{"formula": "Ir2Si", "sg": "Fm-3m", "case": "slab: large", "xc": "r2SCAN", "remark": "−0.66 eV on another face", "E_ads of H₂O (r2SCAN) [eV]": -0.44}
{"formula": "SnSi2O5", "sg": "Pnna", "case": "N on O's site", "xc": "r2SCAN, against HSE06's band edges", "position of the defect's donor level below E_CBM [eV]": 3.28, "acceptor ionisation energy (EA − EV) [eV]": 1.46, "N defect level depth (deepest level) [eV]": 1.46}
{"formula": "orthorhombic VMg₃O₄", "sg": "No. 65", "xc": "r2SCAN+U", "calculated bandgap energy [eV]": 2.5}
{"formula": "tetragonal Os₆Ca₃BaSi₆", "sg": "No. 99", "xc": "r2SCAN", "magnetic moment per atom [μB/atom]": 0.0}
{"formula": "rhombohedral MoB₆O₁₂", "sg": "No. 148", "case": "(0001) slab", "xc": "HSE06, as a correction to r2SCAN+rVV10", "ionization energy I from DFT-HSE06 [eV]": 8.82, "depth of the HSE06 conduction band edge below the vacuum level at the most stable surface [eV]": 4.89}
{"formula": "melilite-type ZnCa₂Ge₂O₇", "xc": "r2SCAN", "modulus of elasticity in shear [GPa]": 18, "E [GPa]": 51}
{"formula": "Ca3VO4", "sg": "Cmmm", "xc": "r2SCAN+U", "calculated bandgap energy [eV]": 2.5}
{"formula": "tetragonal Au₂NbTa", "sg": "No. 99", "xc": "r2SCAN", "density [g/cc]": 15.70, "decomposition energy (negative if stable) [meV atom⁻¹]": 70, "E_coh [eV per atom]": 5.41, "electronic density of states at the Fermi level N(EF) [per eV per atom]": 0.75}
{"formula": "pyrochlore yttrium dititanate", "case": "Cl interstitial (Clᵢ)", "xc": "r2SCAN, against HSE06's band edges", "position of the defect's donor level below E_CBM [eV]": 3.15, "acceptor ionisation energy (EA − EV) [eV]": 1.34, "trap depth of the deepest defect level, relative to the nearest band edge [eV]": 1.34}
{"formula": "triclinic Lu₂CoSe₂O₁₄Te₂", "sg": "No. 2", "xc": "r2SCAN+U", "remark": "the magnetic order is undecided", "magnetic moment per atom [μB/atom]": 0.1}
{"formula": "In4(P2O7)3", "sg": "C2", "case": "carriers: electrons", "xc": "HSE06 with spin-orbit coupling where it matters, over all directions", "effective mass of electrons [m_0]": 0.48}
{"formula": "NH4MgF3", "sg": "I4/mcm", "xc": "r2SCAN", "calculated smallest valence-to-conduction band separation at the same k-point [eV]": 7.87}
{"formula": "LaCu2Al10", "sg": "Fmmm", "case": "(001) surface", "xc": "r2SCAN", "work function φ [eV]": 3.5}
{"formula": "Ti4Ag2Au3C3", "sg": "P63/mmc", "xc": "PBEsol", "volume per atom [Å³ per atom]": 14}
{"formula": "KBiO3", "sg": "Pn-3", "case": "(100) surface", "xc": "r2SCAN", "work function φ [eV]": 5.0}
{"formula": "orthorhombic SnInMgAs₃", "sg": "No. 44", "xc": "HSE06", "calculated bandgap energy [eV]": 0.5}
{"formula": "orthorhombic UInCuS₃", "sg": "No. 63", "case": "(010) slab", "xc": "r2SCAN+rVV10", "work function φ [eV]": 4.2}
{"formula": "tetragonal ZnMg₃O₄", "sg": "No. 139", "xc": "r2SCAN+U, scaled to measurement", "photoluminescence (PL) emission energy of divalent manganese from r2SCAN with a Hubbard U correction [eV]": 1.68}
{"formula": "triclinic Al₇Te₈I₅", "sg": "No. 1", "xc": "HSE06", "calculated bandgap energy [eV]": 2.7}
{"formula": "triclinic Al₅HgMg₂BiTe₉", "sg": "No. 1", "xc": "r2SCAN+rVV10", "density [g/cc]": 5.00, "decomposition energy (negative if stable) [meV atom⁻¹]": 34, "E_coh [eV per atom]": 3.23}
{"formula": "orthorhombic beryllium aluminum oxide (BeAl₂O₄)", "sg": "No. 51", "xc": "r2SCAN", "ΔEf [eV per atom]": -3.2, "measured": "BeAl2O4 (chrysoberyl, Pnma): formation enthalpy -2298.5 kJ/mol (298 K)"}
{"formula": "monoclinic In₃SbS₆", "sg": "No. 11", "case": "(101) slab", "xc": "r2SCAN", "E_vac − E_VBM [eV]": 5.6}
{"formula": "Ru4SeS7", "sg": "Pm", "xc": "r2SCAN", "density [g/cc]": 6.21, "decomposition energy (negative if stable) [meV atom⁻¹]": 44, "E_coh [eV per atom]": 4.65}
{"formula": "Pt2CuIn", "sg": "P4/mmm", "case": "(101) surface", "xc": "r2SCAN", "work function φ [eV]": 4.7}
{"formula": "monoclinic V₆CrMg₂O₁₂", "sg": "No. 9", "case": "(010) slab", "xc": "PET-MAD", "adsorption energy of intact H₂ from a machine-learned potential, with geometries optimized by the same potential [eV]": -1.02}
{"formula": "Sr3Fe2TiO8", "sg": "P4/mmm", "case": "(101) surface", "xc": "r2SCAN+U", "surface formation energy [J/m²]": 1.1}
{"formula": "rhombohedral CaSrKNF₂", "sg": "No. 160", "xc": "r2SCAN", "magnetic moment per atom [μB/atom]": 0.0}
{"formula": "Zr2Ag2Al", "sg": "P4/mbm", "case": "(211) surface", "xc": "r2SCAN", "surface formation energy [J/m²]": 1.4}
{"formula": "orthorhombic Zr₇HfSi₁₀Se₂", "sg": "No. 38", "xc": "r2SCAN", "decomposition energy (negative if stable) [meV atom⁻¹]": 8, "E_coh [eV per atom]": 5.83, "electronic density of states at the Fermi level N(EF) [per eV per atom]": 0.27}
{"formula": "monoclinic Al₂₂Zn₇O₄₀", "sg": "No. 5", "xc": "HSE06", "calculated bandgap energy [eV]": 5.8}
{"formula": "rhombohedral Ru₄TaHfSc₂", "sg": "No. 166", "xc": "r2SCAN", "volume per atom [Å³ per atom]": 16}
{"formula": "tetragonal Hf₂RbN₃", "sg": "No. 139", "xc": "r2SCAN", "ΔEf [eV per atom]": -1.5}